Simulation summary

According to PBEsol, the (100) facet of Ca3Mg2Al7 in C2/m (4.6 Å film) (remark: doubtful) has a density of states within about 0.2 eV of the Fermi level of 0.554 states/eV per atom.
According to rVV10, NiV2Se6 in C2/m has a density of states within about 0.2 eV of the Fermi level of 0.339 states/eV per atom.
According to HSE06, La2CoAg in P21/m has a density of states within about 0.2 eV of the Fermi level of 0.547 states/eV per atom.
According to SOGGA, the (001) facet of CoPd2 in I4/mmm (5.5 Å film) has a density of states within about 0.2 eV of the Fermi level of 1.183 states/eV per atom, a spin polarisation near the Fermi level of -67.12 % and a largest spin moment on one atom of 2.094 μB.
According to r²SCAN, the (11-20) surface of BaZnAl2 in R-3m (4.3 Å film) has a density of states within about 0.2 eV of the Fermi level of 0.582 states/eV per atom.
At the vdW-DF-C09 level, a sheet of Zr2TaS6 in C2/m (2 layers) shows a density of states within about 0.2 eV of the Fermi level of 0.352 states/eV per atom.
According to HSE06, full-Heusler YPd2Sn has a density of states within about 0.2 eV of the Fermi level of 0.394 states/eV per atom and a mean Fermi velocity of 6.369 10⁵ m/s.
According to MS1, TaCuZn2 in P4/mmm has a density of states within about 0.2 eV of the Fermi level of 0.367 states/eV per atom and a mean Fermi velocity of 6.826 10⁵ m/s.
According to r²SCAN, the (11-20) facet of SrMgAg2Ga2 in P-3m1 (9.0 Å film) (remark: doubtful) has a density of states within about 0.2 eV of the Fermi level of 0.481 states/eV per atom.
According to PBEsol, the (110) surface of Hf3Zn2 in P4/mmm (6.8 Å film) has a density of states within about 0.2 eV of the Fermi level of 1.021 states/eV per atom.
According to HSE06, the (11-20) facet of Hf4AuZnN2 in P-6m2 (8.0 Å film) has a density of states within about 0.2 eV of the Fermi level of 0.377 states/eV per atom.
At the PBEsol+SOC level, the (0001) facet of Ru2Co in P-3m1 (12.6 Å film) shows a density of states within about 0.2 eV of the Fermi level of 1.577 states/eV per atom, a largest spin moment on one atom of 0.928 μB and a largest orbital moment on one atom, in size of 0.050 μB.
At the PBEsol level, the (010) surface of BaAu4As2 in C2/m (13.2 Å film) (remark: doubtful: this method may have relaxed the cell to another structure than the given one) shows a density of states within about 0.2 eV of the Fermi level of 0.355 states/eV per atom.
At the PBEsol level, LaNiBN in P4/nmm shows a density of states within about 0.2 eV of the Fermi level of 0.418 states/eV per atom.
According to v2-sregTM, the (110) facet of MoPt4 in I4/mmm (7.7 Å film) has a density of states within about 0.2 eV of the Fermi level of 1.067 states/eV per atom.
At the HSE06 level, the (10-10) facet of ScHf2N3 in P-3m1 (8.2 Å film) shows a density of states within about 0.2 eV of the Fermi level of 0.287 states/eV per atom.
According to PBEsol, the (101) facet of Hf4FeGa in P4/mcc (8.3 Å film) has a density of states within about 0.2 eV of the Fermi level of 1.192 states/eV per atom.
At the PBEsol level, the (100) surface of Rh2Pt in I4/mmm (9.5 Å film) (remark: doubtful) shows a density of states within about 0.2 eV of the Fermi level of 1.722 states/eV per atom.
According to optPBE-vdW, the (110) facet of Ni2CuAl in Pmmm (10.3 Å film) has a density of states within about 0.2 eV of the Fermi level of 0.445 states/eV per atom.
At the HSEsol level, the (100) facet of Rh2AgGa2 in P4/mbm (7.1 Å film) shows a density of states within about 0.2 eV of the Fermi level of 0.366 states/eV per atom.
According to HSE06, the (110) facet of Ir5CuAl4 in P4/mmm (6.3 Å film) has a density of states within about 0.2 eV of the Fermi level of 0.403 states/eV per atom.
At the SOGGA level, the (0001) facet of Co2Ni3Cu in P-3m1 (12.1 Å film) shows a density of states within about 0.2 eV of the Fermi level of 1.268 states/eV per atom, a spin polarisation near the Fermi level of -76.12 % and a largest spin moment on one atom of 1.715 μB.
According to PBEsol, the (100) facet of AuSn in Pnma (8.7 Å film) (remark: doubtful) has a density of states within about 0.2 eV of the Fermi level of 0.419 states/eV per atom.
At the PBEsol level, a (11-20)-oriented slab of Ba2AgSi (about 9 Å thick (on the ordered crystal's own axes), with Au for the outermost Ag) shows a density of states within about 0.2 eV of the Fermi level of 0.760 states/eV per atom.